First-principles data

At the rev-vdW-DF2 level, PFO adsorbed on Ru(0001) shows a q_ads (Bader) of -0.40 e, a work function change upon adsorption at one adsorbate per 1.02 nm² of 0.37 eV and a highest harmonic vibrational frequency of the adsorbate of 917 cm^-1.
According to rev-vdW-DF2, MoO₂Br₂(ads) on Br-precovered Mo(110) with an Br areal density of 3.6 × 10^14 cm⁻² (lateral cell area: 1.12 nm²) (remark: the layer rearranges into a higher form than its reference, and a lower one may exist; it may split as it lands) has a q_ads (Bader) of -2.27 e, a ΔΦ (after minus before adsorption) of -0.05 eV and a highest harmonic vibrational frequency of the adsorbate of 525 cm^-1.
At the r2SCAN+rVV10 level, W(NtBu)2(NMe2)2 adsorbed on amorphous SiO2 with 4.1 OH per nm² (intact molecule, surface coverage 0.34 nm^-2) (remark: one small patch, and a learned potential made the glass; the surface is metastable, as it has a lower form) shows an adsorbate net charge from Bader analysis of 0.14 e and a ΔE_vac on adsorption of -0.38 eV.